- cubic Y3Ni4Ga4 [I-43m, cubic]: r²SCAN mean atoms-in-molecules (AIM) basin volume for Y 16.8 Å³, mean atoms-in-molecules (AIM) basin volume for Ni 15.2 Å³, mean atoms-in-molecules (AIM) basin volume for Ga 20.2 Å³
- rhombohedral La8PtSe4S3 [R-3m, rhombohedral]: r²SCAN+rVV10 mean atoms-in-molecules (AIM) basin volume for La 22.9 Å³, mean atoms-in-molecules (AIM) basin volume for Pt 35.2 Å³, mean atoms-in-molecules (AIM) basin volume for Se 32.6 Å³, mean atoms-in-molecules (AIM) basin volume for S 28.5 Å³
- tetragonal ordered HgI0.5Br0.5 [I4mm, tetragonal]: r²SCAN+rVV10 mean atoms-in-molecules (AIM) basin volume for Hg 28.3 Å³, mean atoms-in-molecules (AIM) basin volume for I 39.9 Å³, mean atoms-in-molecules (AIM) basin volume for Br 34.0 Å³
- tetragonal VO(PO4) [P4/n, tetragonal]: r²SCAN+rVV10 mean atoms-in-molecules (AIM) basin volume for V 6.6 Å³, mean atoms-in-molecules (AIM) basin volume for P 2.7 Å³, mean atoms-in-molecules (AIM) basin volume for O 13.9 Å³
- monoclinic Y4GeSbSe2 [P2/m, monoclinic]: r²SCAN+rVV10 mean atoms-in-molecules (AIM) basin volume for Y 16.3 Å³, mean atoms-in-molecules (AIM) basin volume for Ge 35.0 Å³, mean atoms-in-molecules (AIM) basin volume for Sb 39.0 Å³, mean atoms-in-molecules (AIM) basin volume for Se 33.4 Å³
- tetragonal La2NiZn3Ge4 [P-4m2, tetragonal]: r²SCAN mean atoms-in-molecules (AIM) basin volume for La 22.3 Å³, mean atoms-in-molecules (AIM) basin volume for Ni 15.5 Å³, mean atoms-in-molecules (AIM) basin volume for Zn 15.1 Å³, mean atoms-in-molecules (AIM) basin volume for Ge 21.2 Å³
- orthorhombic PdCu5Al6 [Cmmm, orthorhombic]: r²SCAN mean atoms-in-molecules (AIM) basin volume for Pd 23.6 Å³, mean atoms-in-molecules (AIM) basin volume for Cu 17.7 Å³, mean atoms-in-molecules (AIM) basin volume for Al 7.6 Å³
- monoclinic Ba(IO3)2·H2O [C2/c, monoclinic]: r²SCAN mean atoms-in-molecules (AIM) basin volume for Ba 23.6 Å³, mean atoms-in-molecules (AIM) basin volume for H 1.8 Å³, mean atoms-in-molecules (AIM) basin volume for I 18.4 Å³, mean atoms-in-molecules (AIM) basin volume for O 16.4 Å³
- tetragonal MgGa9Al2 [P4/mmm, tetragonal]: r²SCAN mean atoms-in-molecules (AIM) basin volume for Mg 6.3 Å³, mean atoms-in-molecules (AIM) basin volume for Ga 19.4 Å³, mean atoms-in-molecules (AIM) basin volume for Al 14.1 Å³
- Tl5InCl6 [C2/m]: r²SCAN+rVV10 mean atoms-in-molecules (AIM) basin volume for Tl 32.0 Å³, mean atoms-in-molecules (AIM) basin volume for In 30.9 Å³, mean atoms-in-molecules (AIM) basin volume for Cl 32.4 Å³
- orthorhombic CaMg2Ti2O7 [Imm2, orthorhombic]: r²SCAN mean atoms-in-molecules (AIM) basin volume for Ca 12.6 Å³, mean atoms-in-molecules (AIM) basin volume for Mg 4.5 Å³, mean atoms-in-molecules (AIM) basin volume for Ti 6.9 Å³, mean atoms-in-molecules (AIM) basin volume for O 13.8 Å³
- monoclinic LaRuH5 [P21/m, monoclinic]: r²SCAN mean atoms-in-molecules (AIM) basin volume for La 20.0 Å³, mean atoms-in-molecules (AIM) basin volume for Ru 16.4 Å³, mean atoms-in-molecules (AIM) basin volume for H 6.0 Å³
- monoclinic Mg5CdS6 [C2/m, monoclinic]: r²SCAN mean atoms-in-molecules (AIM) basin volume for Mg 5.7 Å³, mean atoms-in-molecules (AIM) basin volume for Cd 15.6 Å³, mean atoms-in-molecules (AIM) basin volume for S 28.9 Å³
- Hf2PbC [P63/mmc]: r²SCAN mean atoms-in-molecules (AIM) basin volume for Hf 14.1 Å³, mean atoms-in-molecules (AIM) basin volume for Pb 29.0 Å³, mean atoms-in-molecules (AIM) basin volume for C 14.6 Å³
- LaCu3O4 [Pm-3n]: r²SCAN+U mean atoms-in-molecules (AIM) basin volume for La 16.2 Å³, mean atoms-in-molecules (AIM) basin volume for Cu 11.4 Å³, mean atoms-in-molecules (AIM) basin volume for O 11.3 Å³
- trigonal KTlTeF6 [P-31c, trigonal]: r²SCAN mean atoms-in-molecules (AIM) basin volume for K 20.7 Å³, mean atoms-in-molecules (AIM) basin volume for Tl 33.5 Å³, mean atoms-in-molecules (AIM) basin volume for Te 13.5 Å³, mean atoms-in-molecules (AIM) basin volume for F 18.5 Å³